First-principles data

[GGA-PBEsol] Zr3NbGa2C2 [P3m1], Va_Ga^0 (next to 6 Ga, 3 Nb and 3 Zr), 32-atom supercell, elemental reference states: E_form = 2.99 eV
[GGA-PBEsol] Au6Cu2Ga [C2/m], Va_Cu^0, 36-atom supercell, elemental reference states: E_form = 0.36 eV
[DFT-LDA] Ti4Co7Ge3Si3 [R3m], Ge_Co^0 (6-fold site), 34-atom supercell, elemental reference states (remark: doubtful: it includes the strain energy of another functional's geometry): E_form = 4.01 eV
[r²SCAN] Nb5Pt4Cu [P4/mmm], neutral Nb vacancy (site 3 of 3), 40-atom cell, from the pure elements: E_form = 2.43 eV
[HSE] Hg8STe7 [Fmm2], Hg_i^0, 32-atom supercell, elemental reference states (remark: doubtful: it includes the strain energy of another functional's geometry): E_form = 1.54 eV
[MACE-MPA-0 (machine-learned potential)] BaMg2AuZn [I4mm], neutral Mg vacancy, 25-atom cell, from the pure elements: E_form = 1.02 eV
[r²SCAN] Pd2CuSn [Pmmm], neutral Cu vacancy (next to 8 Pd and 4 Sn), 32-atom cell, from the pure elements: E_form = 0.33 eV
[HSE] CsLiI2 [P4/nmm], neutral I vacancy (6-fold site), 64-atom cell, from the pure elements (remark: doubtful: it includes the strain energy of another functional's geometry): E_form = 3.80 eV
[r²SCAN] MnAgAl2 [P4/mmm], Va_Mn^0, 32-atom supercell, elemental reference states: E_form = 1.29 eV
[r²SCAN] Fr2ZnTe2 [C2/c], Va_Te^0, 30-atom supercell, elemental reference states: E_form = 3.26 eV
[MACE-MPA-0 (machine-learned potential)] LaSc2Zn [P4/mmm], La_Sc^0, 32-atom supercell, elemental reference states: E_form = 0.07 eV
[TPSS] In8PAs7 [Pm], neutral P-on-As antisite (site 2 of 7), 32-atom cell, from the pure elements (remark: doubtful: it includes the strain energy of another functional's geometry): E_form = -0.01 eV
[rev-vdW-DF2] Sn2Ge6Se7Te [Pm], neutral Ge vacancy (site 6 of 6), 32-atom cell, from the pure elements (remark: doubtful: it includes the strain energy of another functional's geometry): E_form = 1.67 eV
[HSE] BaSrPtZn [R3m], neutral Ba-on-Sr antisite, 28-atom cell, from the pure elements (remark: doubtful: it includes the strain energy of another functional's geometry): E_form = 0.04 eV
[HSE] HfNbInC [P-3m1], Va_C^0 (next to 6 Nb), 32-atom supercell, elemental reference states (remark: doubtful: it includes the strain energy of another functional's geometry): E_form = 3.27 eV
[MACE-MPA-0 (machine-learned potential)] Y2Co3Ge [P63/mmc], Va_Ge^0, 36-atom supercell, elemental reference states: E_form = 3.19 eV
[r²SCAN] Li5CrCl8 [Cmmm], Cr_Li^0 (site 2 of 2), 28-atom supercell, elemental reference states: E_form = 2.50 eV
[r²SCAN] BaAg2BSe4 [I-42m], Va_Ag^0, 32-atom supercell, elemental reference states: E_form = 0.82 eV
[r²SCAN+rVV10] Ti2Co2Ni2GaAl [P-4m2], Va_Ti^0 (site 2 of 2), 32-atom supercell, elemental reference states (remark: doubtful: it includes the strain energy of another functional's geometry): E_form = 3.63 eV
[r²SCAN] MnCo3B2 [Fmm2], Mn_Co^0 (next to 4 B, 7 Co and 4 Mn), 36-atom supercell, elemental reference states (remark: doubtful): E_form = -0.10 eV
[r²SCAN] LiOsCl6 [C2/m], neutral Li-on-Os antisite, 32-atom cell, from the pure elements (remark: doubtful: it includes the strain energy of another functional's geometry): E_form = 2.54 eV
[PET-OMat-S (machine-learned potential)] Sc5Cu2 [C2/c], neutral Cu-on-Sc antisite (next to 2 Cu), 28-atom cell, Cu-rich: E_form = 0.38 eV
[GGA-PBEsol] Hf3Au2CuAl3 [P31m], Au_Al^0, 27-atom supercell, elemental reference states: E_form = -0.23 eV
[PET-OMat-S (machine-learned potential)] TiTaNb2Co12 [R3m], neutral Co-on-Nb antisite (site 2 of 2), 48-atom cell, from the pure elements (remark: doubtful: the cells may differ in a second way, such as a distortion that only some of them made, so their differences needn't come from the stated change): E_form = 1.57 eV